Calculated properties

Task: estimate the rev-vdW-DF2 result for Co(iPr-amd)2 adsorbed on Co(0001) (iPr-amd: N,N'-diisopropylacetamidinate).
Answer: nearest-neighbour distance from adsorbate Co to surface Co 2.25 Å, shortest N-Co distance (adsorbate N, surface Co) 2.02 Å, maximum C-C bond length within the adsorbate 1.53 Å, longest C-N bond length in the adsorbate 1.52 Å and longest Co-N bond length in the adsorbate 2.31 Å

Q: What does HSE give for Sn on Se's site in free-standing monolayer InSe (remark: the defect holds the carrier little better than the perfect sheet does; such values missed their lab check)?
A: The (+/2+) CTL above the VBM is -0.44 eV, the (+/2+) CTL below the CBM is 2.71 eV and the ε(+2/+1) vs. vacuum is -6.87 eV.

Task: estimate the B3LYP-D4/C-PCM result for the reaction of Ge(OH)₃-OH with the HF₂⁻ ion in water that breaks the Ge-O bond (associative pathway, 3 additional explicit waters, etchant concentration 1 mol/L) (remark: this method missed its lab check).
Answer: ΔG(lower → upper point) at T = 25 °C using the barrier-determining pair from ωB97M-V 26.4 kJ mol⁻¹

Q: What does scalar-relativistic ωB97M-V give for the Li–Pb pair (neutral atoms, isolated) (lowest state found, E(AB) − E(A) − E(B)) (remark: not checked against measurements; lacks spin-orbit coupling, which matters here)?
A: The interaction potential at an internuclear distance of 0.7 Å is 157.5 eV, the interaction potential at an internuclear distance of 0.8 Å is 99.88 eV, the interaction potential at an internuclear distance of 0.9 Å is 64.11 eV, the interaction potential at an internuclear distance of 1 Å is 41.88 eV, the interaction potential at an internuclear distance of 1.1 Å is 27.87 eV and the interaction potential at an internuclear distance of 1.2 Å is 18.86 eV.

Q: What does PBEsol ΔSCF on r2SCAN+rVV10 geometries give for an O atom (in C3H5O; bonded to C, and to Si of the surface) of reacted EtCOOH (split into C3H5O (on Co and Si) and OH (on Si)) on clean CoSi₂(111) with the surface stacking sequence Si/Co/Si (at a coverage of 0.91/nm²) (remark: not checked against measurements; other products may be lower)?
A: The core-level O 1s binding-energy shift (relative to O bonded to C in gaseous EtCOOH, after adding the adsorbate-free surface's work function) is -1.11 eV.

Q: What does r2SCAN-D4//ωB97X-D3(BJ) give for BaH⁻ formation by electron attachment to gas-phase BaH₂ with loss of a neutral hydrogen atom (remark: not checked against measurements)?
A: The minimum energy thermochemically required for the reaction at 0 K is 1.76 eV.

Task: estimate the HSE result for V_O defect in the interface region of a-HfO₂ on a-Al₂O₃ (d = 5.1 Å from interface 2 into a-Al₂O₃, local coordination 3 × Al) (remark: one site in one model; a metastable level; not converged with the cell's size; a lower structure may be missing; this method missed its lab check).
Answer: (+2/+1) charge transition level above the VBM of amorphous HfO₂ 3.62 eV, trap depth below the conduction band of amorphous HfO₂, +2/+1 transition 1.94 eV, (+2/+1) charge transition level above the VBM of amorphous Al₂O₃ 3.57 eV and trap depth below the conduction band of amorphous Al₂O₃, +2/+1 transition 1.86 eV

Q: What does HSE give for an O vacancy (charge +1; the missing O was bonded to 2 In and 1 Ga; nearest metals Ga at 1.8 Å, In at 2.2 Å, In at 2.2 Å, Ga at 3.3 Å and Ga at 3.5 Å) in amorphous In-Ga-Zn-O (In:Ga:Zn = 1:1:2) (remark: not checked against measurements; a learned potential made the glass; it may ionize in a larger cell)?
A: The relative energy referenced to the average of the two adjacent charge states (if positive, not stable at any Fermi level) is 0.48 eV.

Q: What does HSE06 ΔSCF on r2SCAN geometries give for interstitial H next to interstitial O in monoclinic ZrO2 (space group P21/c) (charge -1, atom: O with 3 Zr at 2.09 to 2.14 Å and 3 O at 2.32 to 2.63 Å, 2.3 Å from the defect) (remark: such values missed their lab check)?
A: The O 1s BE shift referenced to the same crystallographic site in the pristine host is -0.66 eV and the O 1s core-level shift with respect to the site-averaged pristine bulk value is -0.91 eV.

Q: What does PBEsol on r2SCAN+rVV10 geometries give for a free-standing (001) slab of polar orthorhombic (Pca21) HfO₂ with 2 cation layers (P along c, adsorption of 1 OH⁻ on the P+ surface and 1 H⁺ on the P− surface per 26 Å²) (remark: not checked against measurements; rough, as the bare film leaves this phase)?
A: The adsorption energy ΔE_ads of H₂O on the bare slab, normalized per pair of surface charges added (negative if stabilizing) is -0.742 eV.

Q: What does optB88-vdW//rev-vdW-DF2 give for the elementary step Ti(NH₃)F₂* → Ti(NH₃)F* + F* at the N/Ti-terminated (100) surface of TiN (remark: this method puts whole depositions too far uphill)?
A: The ΔE of reaction with adsorbates at infinite separation is 1.33 eV.

Task: estimate the transition-state theory on r2SCAN+rVV10 result for the reaction O-H* + MoO2Cl2 → O-MoO2Cl* + HCl at a full inhibitor layer of acetic acid (bound by AcOH + OH* → C2H3O2* + H2O; 5.4 per nm²), less one molecule per cell, on amorphous Al₂O₃ with 7.2 OH/nm² (1.11 nm² slab cell, gas phase at 10 Pa) (remark: not checked against measurements; one patch of a glass that a learned potential made; the reference layer relaxed to a lower form; the slab has a lower form; with estimated vibrations).
Answer: log10 of the first-order rate constant for desorption of the gaseous product in s⁻¹ at 400 °C 11.8 and log10 of the fraction of impinging molecules that react at 400 °C -6.8

Task: estimate the r2SCAN+rVV10 result for wurtzite Zn₀.₆₇Mg₀.₃₃O:Al with 8.33% cation-site substitution and 4.17% of cation sites vacant for charge compensation (fully relaxed, single Zn₂₆Mg₁₆Al₄O₄₈ SQS).
Answer: theoretical density 4.471 g/cm^3, effective frequency of polar phonons polarized perpendicular to c 443 cm-1 and effective polar phonon frequency for E ∥ c 384 cm-1

Task: estimate the HSE06 on r2SCAN geometries result for an O atom (bonded to 1 In, 1 Ga and 1 Zn at 1.83 to 2.19 Å) in amorphous In-Ga-Zn-O (In:Ga:Zn = 1:3:2) (quenched structure 4, no defects) (remark: such values missed their lab check; a learned potential made the glass).
Answer: ¹⁷O QCC (C_Q) 4.71 MHz

Q: What does r²SCAN give for Y on Sc's site in ScAl7N8 (space group Cm) (an ordered alloy)?
A: The QTAIM charge of the Y atom with the defect in the 0 charge state is 1.95 e.

Task: estimate the PBE0-D3(BJ)//ωB97X-D3(BJ) result for the gas-phase dissociative ionization e⁻ + MoCp2H2 → MoCp2H + H⁺ + 2 e⁻ (remark: not checked against measurements).
Answer: minimum energy thermochemically required for the reaction at 0 K 16.34 eV

Task: estimate the scalar-relativistic r2SCAN result for the Li–Ar pair (neutral atoms, isolated) (for the lowest state found, signed by the polarity of the argon end).
Answer: net electric dipole at a pair distance of 3.25 Å 1.07 D

Q: What does HSE06 on r2SCAN geometries give for an O atom (bonded to 2 In and 2 Zn; 3.12 Å from the defect) at an O vacancy holding one H (charge +1; as H on metal; the missing O was bonded to 2 In and 1 Zn; nearest metals In at 2.0 Å, Zn at 2.1 Å, In at 2.2 Å, In at 3.1 Å and Zn at 3.7 Å) in amorphous In-Zn-O with In:Zn = 1:1 (remark: such values missed their lab check; a learned potential made the glass)?
A: The ¹⁷O QCC (C_Q) is 1.22 MHz.

Task: estimate the RPBE ΔSCF on r2SCAN+rVV10 geometries result for a B atom (bonded to 3 F, and to 3 Mo of the surface) of intact adsorbed BF3 on bare (110)-oriented molybdenum surface (at a coverage of 0.89/nm²) (remark: its lab check passed, but had no case like this).
Answer: E_B(B 1s) (E_F = 0, calibrated to one experimental line) 192.90 eV

Task: estimate the r²SCAN result for N occupying the oxygen site in a-InGaZnO₄ cooled from the melt at 270 K/ps (original O-site coordination: 1 Ga + 2 In at 1.82, 2.14 and 2.32 Å, respectively) (remark: a learned potential made the glass; not checked against measurements, and a related check on crystals missed; one site in one model).
Answer: reaction energy E_r for occupying the vacant O site from ½N₂ (charge state going from 0 to -1, electron chemical potential at the CBM, negative if downhill) 0.41 eV and reaction energy E_r for occupying the vacant O site from ½N₂ (charge state going from +2 to -1, electron chemical potential at the CBM, negative if downhill) 0.85 eV

Q: What does GGA-PBEsol give for a 4-atom Cu cluster on θ-TaN(0001), with a full layer of NH in the places of the next N (lowest heaped or upright form) (remark: an idealized termination)?
A: The shortest intracluster Cu–Cu distance is 2.33 Å, the nearest-neighbor distance to a surface N atom is 1.97 Å, the sum of the Bader charges of the cluster atoms is 0.88 e, the m_s of the cluster (Hirshfeld, net) is 0.0 Bohr magnetons and the adhesion energy relative to the free cluster frozen in its supported geometry (positive = bound) is 3.12 eV.

Q: What does r2SCAN ΔSCF give for an O atom (neighbours Ga at 1.86 Å (which has 4 O), In at 2.06 Å (5 O), In at 2.15 Å (5 O)) in amorphous In-Ga-Zn oxide (In:Ga:Zn = 1:4:1) (defect-free, quenched sample 1) (remark: not checked against measurements; a learned potential made the glass)?
A: The oxygen 1s core-level binding energy minus its mean value in the film without defects is -0.03 eV.

Task: estimate the LC-ωPBE-D3(BJ)/SMD//B3LYP-D4 with no outer waters result for the aqueous conversion of [Al(C4H3O6)(H2O)3] (octahedral, singlet, ligand bound by 1 alcohol O and 2 carboxyl O, protonated at alcohol O) to [Al(C4H4O6)(OH)(H2O)3] (octahedral, singlet, ligand bound by 1 alcohol O and 1 carboxyl O, protonated at alcohol O and carboxyl O) (balanced by liquid water; ligand, in any protonation state: L-tartrate) (remark: not checked against measurements).
Answer: change in standard Gibbs free energy at 25 °C 24.9 kJ mol⁻¹

Task: estimate the r²SCAN result for GaAs (F-43m) with Ge on 3.12% of the As sites (6.9×10²⁰ cm⁻³) (periodic array of neutral dopants, at the undoped r2SCAN lattice, no spin-orbit coupling) (remark: the same calculation in HSE06 missed its lab check).
Answer: optical bandgap increase with E_F lowered rigidly in the undoped host bands to give the same hole count 0.417 eV, optical effective mass of the undoped host at the same hole concentration in the rigid-band approximation 0.409 m0 and unscreened ħω_p (undoped host, rigid bands, same hole concentration) 1.52 eV

Task: estimate the r2SCAN-D4//ωB97X-D3(BJ) result for the gas-phase dissociative electron attachment e⁻ + SiH2ClI → SiH2Cl⁻ + I (remark: not checked against measurements).
Answer: minimum energy thermochemically required for the reaction at 0 K 1.38 eV

Task: estimate the harmonic transition-state theory on optB88-vdW//rev-vdW-DF2 result for the reaction CH3C(C)C(C)CH* → CH3CC* + CHCC* on Ru(10-11) (remark: the same calculation in rev-vdW-DF2 missed its lab check on barriers).
Answer: lg(k_fwd/s⁻¹) at 200 °C 5.2, lg(k_fwd/s⁻¹) at 300 °C 6.6, lg(k_fwd/s⁻¹) at 400 °C 7.7 and log10 of the reverse rate constant in s⁻¹ at 300 °C, per site at unit coverages 1.8

Task: estimate the a collision-limit estimate on ωB97M(2)//PBE0-D3(BJ) result for the gas-phase reaction SiMe2(OMe)2 → SiMe2(OMe) + OMe (remark: not checked against measurements).
Answer: log₁₀ of the upper-bound high-pressure-limit rate coefficient in s⁻¹ at 200 °C -36.5, log₁₀ of the upper-bound high-pressure-limit rate coefficient in s⁻¹ at 300 °C -26.7 and log₁₀ of the upper-bound high-pressure-limit rate coefficient in s⁻¹ at 400 °C -19.8

Q: What does DD-PBE0 give for the O-site N dopant in amorphous InGaZnO (In/Ga/Zn = 5/1/3) (site: O, original bonds: O–Zn 1.91 Å, O–Zn 1.99 Å, O–In 2.25 Å) (remark: a learned potential made the glass; not checked against measurements, and a related check on crystals missed; one site in one model)?
A: The (−/+) CTL below the CBM is 0.71 eV and the (−/+) CTL above the VBM is 1.93 eV.

Task: estimate the r2SCAN-D4//ωB97X-D3(BJ) result for the gas-phase dissociative ionization e⁻ + SeS → Se + S⁺ + 2 e⁻ (remark: not checked against measurements).
Answer: minimum energy thermochemically required for the reaction at 0 K 14.51 eV

Q: What does r²SCAN give for B at the Σ3 (112)[1-10] symmetric tilt grain boundary in fcc Ir (most stable site, one solute atom per 0.72 nm²)?
A: The nearest Ir neighbour distance from the B solute is 2.08 Å, the Bader charge of the B solute is 0.36 e and the Voronoi atomic volume of segregated B is 9.8 Å³.

Q: What does r2SCAN + T-matrix and Boltzmann transport give for As substituting for Sb in aluminum antimonide (charge state 0, defect concentration 1×10²⁰ cm⁻³, T = 300 K, within the RTA) (remark: this method missed its lab check)?
A: The frequency up to which the spectral thermal conductivity integrates to 50% of κ_lat is 1.4 THz and the phonon mean free path Λ corresponding to a normalized cumulative thermal conductivity of 50% is 380 nm.

Q: What does LAK on r2SCAN geometries give for an In atom (bonded to 6 O; 3.94 Å from the defect) at an O vacancy holding two H (charge +2; as one H on metal and a hydroxyl; the missing O was bonded to 3 In and 1 Zn; nearest metals Zn at 1.9 Å, In at 2.1 Å, In at 2.2 Å, In at 2.4 Å and In at 3.6 Å) in amorphous In-Ga-Zn-O (In:Ga:Zn = 4:1:1) (remark: such values missed their lab check, which had only other elements; a learned potential made the glass)?
A: The ¹¹⁵In nuclear quadrupole coupling constant (C_Q) is 146 MHz.